Calculated properties

gaseous CF2Cl, name: chlorodifluoromethyl radical
functional: G0W0@ωB97X-D3(BJ)//ωB97X-D3(BJ)
remark: not checked against measurements
binding energy of occupied level 7, counted from the highest, with levels of like energy grouped: 16.6 eV
binding energy of occupied level 8, counted from the highest, with levels of like energy grouped: 17.1 eV
binding energy of occupied level 9, counted from the highest, with levels of like energy grouped: 18.3 eV
binding energy of occupied level 10, counted from the highest, with levels of like energy grouped: 19.2 eV
binding energy of occupied level 11, counted from the highest, with levels of like energy grouped: 19.3 eV
binding energy of occupied level 12, counted from the highest, with levels of like energy grouped: 20.4 eV

cubic In₂O₃, Ga–Mo defect pair (GaIn–MoIn), q = +2, S = 1/2, 6-fold and 6-fold coordinated In sites with mean O–In distances of 2.19 and 2.19 Å, approximate C1 symmetry
functional: DD-PBE0 on HSE06 geometries
N↑ − N↓ summed over all Ga atoms: 0.00 electrons
N↑ − N↓ summed over all In atoms: 0.03 electrons
N↑ − N↓ summed over all Mo atoms: 0.82 electrons
N↑ − N↓ summed over all O atoms: 0.15 electrons

(0001) face of β-Si₃N₄ bearing 6.0 NH₂ and 6.0 NH per 100 Å², reaction Si-N-H* + AlCl3 → Si-N-AlCl2* + HCl (next cycle's ligand exchange; following N-H* + SiCl4 → N-SiCl3* + HCl and then N-SiCl3* + NH3 → N-SiCl2(NH2)* + HCl and then N-SiCl2(NH2)* + NH3 → N-SiCl(NH2)2* + HCl and then N-SiCl(NH2)2* + NH3 → N-Si(NH2)3* + HCl; the grafted Si is bonded to one NH of the surface), simulation box cross-sectional area: 1.50 nm2
functional: r2SCAN+rVV10
vacuum-aligned highest occupied eigenvalue of the initial slab: -4.33 eV
vacuum-aligned lowest empty level of the slab before the surface reaction: -0.68 eV
change in the supercell dipole moment along the outward surface normal from the pre-reaction surface to the TS: -1.94 e Å

wurtzite AlN, Fe at an interstitial site (Feᵢ), charge state +3, 1 unpaired electron, free-carrier scattering neglected, defect concentration 1×10²⁰ cm⁻³, directionally averaged
functional: r2SCAN + T-matrix and Boltzmann transport
remark: this method missed its lab check on dopants that give free carriers; the defect's scattering is probably a little low; leaves out scattering by the defect's spin or reorientation
lattice thermal conductivity reduction at 300 K: 56 %
additional thermal resistivity at 300 K: 3.6 m K/kW

bare NiSi (010) substrate (Pnma axes, b < a, c), Sn atom (bonded to 4 N, and to Si and Ni of the surface) of intact adsorbed Sn(NMe2)4, areal coverage of 0.44 per square nanometer
functional: r2SCAN ΔSCF on r2SCAN+rVV10 geometries
remark: its lab check passed, but had no case like this; the thin slab distorts; the surface is metastable, as it has a lower form; its calibration, in a metal, may not carry over; at best metastable, as a reacted form is lower
Sn 3d5/2 core-level binding energy relative to EF (calibrated against one experimental peak): 485.17 eV

amorphous In-Ga-O with In:Ga = 2:1, Ga atom (bonded to 4 O and 1 H; to 5 O without the defect; 1.77 Å from the defect) at an O vacancy holding two H (charge +2; as one H on metal and a hydroxyl; the missing O was bonded to 1 In and 2 Ga; nearest metals Ga at 1.8 Å, Ga at 2.0 Å, In at 2.6 Å, In at 3.3 Å and In at 3.3 Å)
functional: LAK on r2SCAN geometries
remark: such values missed their lab check; a learned potential made the glass; includes a lasting rearrangement of the glass
⁷¹Ga quadrupolar coupling constant C_Q: 12.4 MHz

bare Ta(110) slab, C atom (in C10H8Mg; bonded to H and 2 C, and to 3 Ta of the surface) of reacted MgCp2 (split into C10H8Mg (on Ta) and 2 × H (on Ta)), areal coverage of 0.81 per square nanometer
functional: RPBE ΔSCF on r2SCAN+rVV10 geometries
remark: its lab check passed, but had no case like this; other products may be lower
C 1s core-level binding energy relative to EF (calibrated against one experimental peak): 284.68 eV

monoclinic HfO2 (P21/c), Nb on Hf's site next to Si on Hf's site, net spin 1 μB at charge 0 and 2 μB at charge -1, in a metastable form at charge -1
functional: DFT (r2SCAN)
remark: this method missed its lab check
transition level ε(0/-1) measured from the VBM: 4.22 eV
transition level ε(0/-1) measured down from the CBM: 0.36 eV

SiC (F4̄3m), S_C at the Si core of the 30° Shockley partial dislocation, Burgers vector 1/6⟨112⟩, line along ⟨110⟩, glide plane (111), core structure: glide set, with its core atoms paired along the line, one defect per 12.3 Å of line
functional: HSE06 on r2SCAN geometries
remark: the same calculation in r2SCAN missed its lab check in Si
dislocation binding energy for a Fermi level 0.77 eV above the valence band maximum, positive if attractive: 0.79 eV
dislocation binding energy for a Fermi level 2.23 eV above the valence band maximum, positive if attractive: 0.90 eV

reaction Zr(CH3C(CH2)CH3)Cp2Cl* → ZrCp2Cl* + CH3C(CH2)CH3* on Al-terminated D023-ZrAl3(110)
functional: harmonic transition-state theory on optB88-vdW//rev-vdW-DF2
remark: the same calculation in rev-vdW-DF2 missed its lab check on barriers; no saddle was found on the path
log10(kf/s⁻¹) at 200 °C: 11.7
log10(kf/s⁻¹) at 300 °C: 12.1
log10(kf/s⁻¹) at 400 °C: 12.4
300 °C reverse rate constant per site at unit coverages, log10(k/s⁻¹): 4.8

amorphous phase of In-Ga-Zn-O with 2:1:2 cation stoichiometry, Ga atom (neighbours O at 1.82, 1.82, 1.90 and 1.95 Å; nearest metal Ga at 2.79 Å; 1.64 Å from the defect) at an O vacancy (charge +2; the missing O was bonded to 2 In, 1 Ga and 1 Zn; nearest metals Ga at 1.6 Å, Zn at 1.9 Å, In at 2.5 Å, In at 2.7 Å and In at 3.3 Å)
functional: HSE06 ΔSCF on r2SCAN geometries
remark: not checked against measurements; a learned potential made the glass; includes a lasting rearrangement of the glass; without the cell's charged background, about 0.2 eV higher per unit of positive charge
Ga 2p BE shift vs. mean Ga BE of the defect-free film: 0.58 eV

amorphous In-Zn oxide (In:Zn = 5:1), Zn atom (bonded to 5 O; 3.37 Å from the defect) at an O vacancy holding one H (charge -1; as H on metal; the missing O was bonded to 4 In; nearest metals In at 1.7 Å, In at 2.4 Å, In at 2.4 Å, In at 2.8 Å and Zn at 3.4 Å)
functional: DFT (r2SCAN)
remark: not checked against measurements; a learned potential made the glass; metals trap two of the electrons, and in HSE06 such forms are almost never as stable as charge +1; without the cell's charged background, about 0.2 eV higher per unit of positive charge; with the core hole its sign may differ
Zn 1s binding energy shift without final-state effects, relative to the Zn average in the defect-free film: -0.44 eV
initial-state Zn 1s core-level binding energy shift relative to the same atom in the defect-free structure: 0.14 eV

hydroxylated wurtzite ZnO(10-10), with 3.0 terminal OH, 3.0 bridging OH and 3.0 H2O per nm², Al atom (in C4H10AlO; bonded to O and C, and to 2 O of the surface) of the adsorbed product of the step O-H* + AlMe2(OiPr) → O-AlMe(OiPr)* + CH4, coverage 0.75 per nm²
functional: PBEsol ΔSCF on r2SCAN+rVV10 geometries
remark: its lab check passed, but had no case like this; its calibration, in a metal, may not carry over; the product may have lower forms
BE(Al 2p3/2) relative to E_vac of the surface prior to adsorption (single-line experimental calibration): 78.03 eV

diamond cubic Si (Fd3̄m), Au–Sn defect pair (AuSi–SnSi), total spin moment of 1 μB in the 0 charge state and 0 μB in the -1 charge state
functional: DD-r2SCAN + one-dimensional multiphonon theory with HSE06 coupling
remark: from an extrapolated curve; such values missed their lab check badly, and real capture can be far faster
direct NMP electron capture cross section, 300 K, charge state 0: 3.7e-17 cm²

glassy SiO₂ of low density, reaction Si-O + HCl → Si-Cl + H-O of one molecule with one Si-O bond, representative scissile bond of 1.62 Å, attacked Si center 4-fold coordinated by O, departing O 2-fold by Si with a bond angle of 129°
functional: r2SCAN+rVV10
remark: the glass is a bond-switching model
zero-point contribution to the precursor-state energy (referenced to the gas-phase molecule and pristine glass): 0.04 eV
ZPE correction to the barrier measured from the separated reactants (free gas and empty glass): 0.11 eV
zero-point energy correction to the reaction energy (relative to the free gas and the empty glass): 0.13 eV

adsorbate-free W(100), one impact of a neutral 25 eV He atom, normal incidence, impact line 1.63 Å from a top W atom and 1.06 Å from another W atom 1.5 Å below the top, slab at 0 K, at peak force on the projectile
functional: r2SCAN molecular dynamics
remark: one trajectory, not a mean
total force on the impinging particle: 83.5 eV/Å
projectile–W nearest-neighbor distance: 1.04 angstrom
projectile kinetic energy: 1.49 eV